Computed values

reactant complex of the gas-phase ligand exchange Ir(acac)(cod) + Al(CH3)3 → Ir(CH3)(cod) + Al(acac)(CH3)2, singlet; acac: acetylacetonate, cod: 1,5-cyclooctadiene; ωB97X-D3(BJ); d(Al–O) for the bond formed by the reaction 2.01 Å; MBO(Al–O) for the bond formed during the reaction 0.39
transition state of the gas-phase ligand exchange Co(acac)2 + AlH(CH3)2 → CoH(acac) + Al(acac)(CH3)2, quartet path, step 1 of 2; acac: acetylacetonate; ωB97X-D3(BJ); d(Al–O) for the bond formed by the reaction 1.94 Å; MBO(Al–O) for the bond formed during the reaction 0.39
intermediate of the gas-phase ligand exchange Ir(acac)(cod) + Al(CH3)2Cl → Ir(cod)Cl + Al(acac)(CH3)2, singlet, with both the old and the new bonds; acac: acetylacetonate, cod: 1,5-cyclooctadiene; ωB97X-D3(BJ); d(Al–O) for the bond formed by the reaction 1.81 Å; MBO(Al–O) for the bond formed during the reaction 0.71
Hf(CH3)4···Al(CH3O)(CH3)2 product complex formed by gas-phase ligand exchange between Hf(CH3O)(CH3)3 and Al(CH3)3, in the singlet electronic state; ωB97X-D3(BJ); d(Al–O) for the bond formed by the reaction 1.86 Å; MBO(Al–O) for the bond formed during the reaction 0.53